According to r²SCAN, Al(Zr) Σ11 (113)/[1$\bar{1}$0] symmetric tilt grain boundary, fcc Al host with Zr at the boundary (substitutional at the most compressed Al site, one solute per 0.93 nm²) (remark: this method missed its lab check; may depend on the cell's size) has a segregation energy relative to a substitutional site in bulk Al (negative = favorable segregation) of -0.13 eV.